DFT (r2SCAN) gives Sc4AuC2Bi in P-6m2 an ε″ (interband, 3 eV) of 13 and an ε″ (interband, 5 eV) of 6.3.
DFT (r2SCAN) gives ZrFe4Ni in F-43m an ε″ (interband, 0.5 eV) of 57, an ε″ (interband, 0.75 eV) of 49, an ε″ (interband, 1 eV) of 55, an ε″ (interband, 1.25 eV) of 40, an ε″ (interband, 1.5 eV) of 41 and an ε″ (interband, 2 eV) of 28.
DFT (r2SCAN) predicts that Ta2Mo in P4/mmm has an ε″ (interband, 0.5 eV) of 72, an ε″ (interband, 0.75 eV) of 57, an ε″ (interband, 1 eV) of 35, an ε″ (interband, 1.25 eV) of 21, an ε″ (interband, 1.5 eV) of 19 and an ε″ (interband, 2 eV) of 18.
DFT (r2SCAN) predicts that ScZrGa6 in P4/mmm has an ε″ (interband, 3 eV) of 16 and an ε″ (interband, 5 eV) of 12.
DFT (r2SCAN) predicts that MgPd2Al2 in P4/mbm has an ε″ (interband, 0.5 eV) of 46, an ε″ (interband, 0.75 eV) of 20, an ε″ (interband, 1 eV) of 19, an ε″ (interband, 1.25 eV) of 25, an ε″ (interband, 1.5 eV) of 28 and an ε″ (interband, 2 eV) of 21.
DFT (r2SCAN) predicts that Y2Ir2In3 in C2/m has an ε″ (interband, 3 eV) of 15 and an ε″ (interband, 5 eV) of 8.3.
DFT (r2SCAN) predicts that Y3Mg3IrCuGa in P-6 has an ε″ (interband, 0.5 eV) of 87, an ε″ (interband, 0.75 eV) of 58, an ε″ (interband, 1 eV) of 28, an ε″ (interband, 1.25 eV) of 26, an ε″ (interband, 1.5 eV) of 22 and an ε″ (interband, 2 eV) of 22.
DFT (r2SCAN) predicts that LaPd5 in P6/mmm has an ε″ (interband, 0.5 eV) of 38, an ε″ (interband, 0.75 eV) of 26, an ε″ (interband, 1 eV) of 32, an ε″ (interband, 1.25 eV) of 34, an ε″ (interband, 1.5 eV) of 29 and an ε″ (interband, 2 eV) of 22.
DFT (r2SCAN) gives SrGaGe in P6_3/mmc an ε″ (interband, 3 eV) of 16 and an ε″ (interband, 5 eV) of 7.0.
DFT (r2SCAN) gives BaNi2Sn in R-3m an ε″ (interband, 0.5 eV) of 4.6, an ε″ (interband, 0.75 eV) of 8.4, an ε″ (interband, 1 eV) of 13, an ε″ (interband, 1.25 eV) of 13, an ε″ (interband, 1.5 eV) of 12 and an ε″ (interband, 2 eV) of 14.
DFT (r2SCAN) predicts that Pt3GaSi2 in P21/m has an ε″ (interband, 0.5 eV) of 53, an ε″ (interband, 0.75 eV) of 49, an ε″ (interband, 1 eV) of 40, an ε″ (interband, 1.25 eV) of 27, an ε″ (interband, 1.5 eV) of 21 and an ε″ (interband, 2 eV) of 19.
DFT (r2SCAN) gives Ca3Rh2Zn3 in Cmcm an ε″ (interband, 0.5 eV) of 82, an ε″ (interband, 0.75 eV) of 42, an ε″ (interband, 1 eV) of 36, an ε″ (interband, 1.25 eV) of 23, an ε″ (interband, 1.5 eV) of 21 and an ε″ (interband, 2 eV) of 13.
DFT (r2SCAN) predicts that RuPt2Al3 in P4/mmm has an ε″ (interband, 3 eV) of 8.0 and an ε″ (interband, 5 eV) of 6.6.
DFT (r2SCAN) gives Ba2Zn3Ga5 in Ibam an ε″ (interband, 0.5 eV) of 68, an ε″ (interband, 0.75 eV) of 32, an ε″ (interband, 1 eV) of 22, an ε″ (interband, 1.25 eV) of 21, an ε″ (interband, 1.5 eV) of 19 and an ε″ (interband, 2 eV) of 20.
r2SCAN+rVV10 gives Sn2SbSe3 in Immm an ε″ (interband, 0.5 eV) of 49, an ε″ (interband, 0.75 eV) of 36, an ε″ (interband, 1 eV) of 33, an ε″ (interband, 1.25 eV) of 33, an ε″ (interband, 1.5 eV) of 35 and an ε″ (interband, 2 eV) of 45.
DFT (r2SCAN) gives ScMnPt6 in P4/mmm an ε″ (interband, 3 eV) of 24 and an ε″ (interband, 5 eV) of 7.5.
DFT (r2SCAN) gives Pd3Cu2Au4 in C2/m an ε″ (interband, 3 eV) of 10 and an ε″ (interband, 5 eV) of 5.0.
DFT (r2SCAN) gives Hf2WMn3 in R-3m an ε″ (interband, 0.5 eV) of 46, an ε″ (interband, 0.75 eV) of 38, an ε″ (interband, 1 eV) of 32, an ε″ (interband, 1.25 eV) of 29, an ε″ (interband, 1.5 eV) of 34 and an ε″ (interband, 2 eV) of 29.
DFT (r2SCAN) predicts that SrMg3Cu2 in P6/mmm has an ε″ (interband, 0.5 eV) of 114, an ε″ (interband, 0.75 eV) of 54, an ε″ (interband, 1 eV) of 32, an ε″ (interband, 1.25 eV) of 19, an ε″ (interband, 1.5 eV) of 13 and an ε″ (interband, 2 eV) of 9.2.
DFT (r2SCAN) predicts that Hf2ZnGa in Amm2 has an ε″ (interband, 0.5 eV) of 30, an ε″ (interband, 0.75 eV) of 27, an ε″ (interband, 1 eV) of 17, an ε″ (interband, 1.25 eV) of 15, an ε″ (interband, 1.5 eV) of 14 and an ε″ (interband, 2 eV) of 11.
DFT (r2SCAN) predicts that Ti2AuAl2 in P4/mbm has an ε″ (interband, 0.5 eV) of 41, an ε″ (interband, 0.75 eV) of 38, an ε″ (interband, 1 eV) of 28, an ε″ (interband, 1.25 eV) of 25, an ε″ (interband, 1.5 eV) of 26 and an ε″ (interband, 2 eV) of 23.
DFT (r2SCAN) gives Zr4Ru7Si6 in Im-3m an ε″ (interband, 3 eV) of 22 and an ε″ (interband, 5 eV) of 13.
DFT (r2SCAN) predicts that LaAu2Zn3 in P6/mmm has an ε″ (interband, 0.5 eV) of 78, an ε″ (interband, 0.75 eV) of 52, an ε″ (interband, 1 eV) of 33, an ε″ (interband, 1.25 eV) of 24, an ε″ (interband, 1.5 eV) of 21 and an ε″ (interband, 2 eV) of 14.
DFT (r2SCAN) gives Sc3Pd2Al9 in Immm an ε″ (interband, 3 eV) of 17 and an ε″ (interband, 5 eV) of 9.0.
DFT (r2SCAN) gives MgIr3In2 in P4/mmm an ε″ (interband, 0.5 eV) of 29, an ε″ (interband, 0.75 eV) of 21, an ε″ (interband, 1 eV) of 19, an ε″ (interband, 1.25 eV) of 21, an ε″ (interband, 1.5 eV) of 20 and an ε″ (interband, 2 eV) of 17.
r2SCAN+rVV10 gives Sn3Ge2Te6 in R-3m an ε″ (interband, 0.5 eV) of 43, an ε″ (interband, 0.75 eV) of 19, an ε″ (interband, 1 eV) of 7.8, an ε″ (interband, 1.25 eV) of 6.0, an ε″ (interband, 1.5 eV) of 12 and an ε″ (interband, 2 eV) of 45.
DFT (r2SCAN) gives LaZn3Al in Cmme an ε″ (interband, 3 eV) of 13 and an ε″ (interband, 5 eV) of 9.2.
DFT (r2SCAN) gives Y6MgIn in P4/mmm an ε″ (interband, 0.5 eV) of 52, an ε″ (interband, 0.75 eV) of 42, an ε″ (interband, 1 eV) of 34, an ε″ (interband, 1.25 eV) of 28, an ε″ (interband, 1.5 eV) of 24 and an ε″ (interband, 2 eV) of 13.
DFT (r2SCAN) predicts that MoNi2Pd in Pmmm has an ε″ (interband, 3 eV) of 22 and an ε″ (interband, 5 eV) of 7.2.
DFT (r2SCAN) gives Ba6Ag16N in Im-3m an ε″ (interband, 0.5 eV) of 100, an ε″ (interband, 0.75 eV) of 67, an ε″ (interband, 1 eV) of 35, an ε″ (interband, 1.25 eV) of 21, an ε″ (interband, 1.5 eV) of 14 and an ε″ (interband, 2 eV) of 9.8.
DFT (r2SCAN) predicts that Ca5ScZn6 in Cmmm has an ε″ (interband, 0.5 eV) of 64, an ε″ (interband, 0.75 eV) of 37, an ε″ (interband, 1 eV) of 18, an ε″ (interband, 1.25 eV) of 12, an ε″ (interband, 1.5 eV) of 9.3 and an ε″ (interband, 2 eV) of 9.2.
DFT (r2SCAN) gives Sc4AgS2 in Cmcm an ε″ (interband, 0.5 eV) of 49, an ε″ (interband, 0.75 eV) of 35, an ε″ (interband, 1 eV) of 31, an ε″ (interband, 1.25 eV) of 20, an ε″ (interband, 1.5 eV) of 17 and an ε″ (interband, 2 eV) of 11.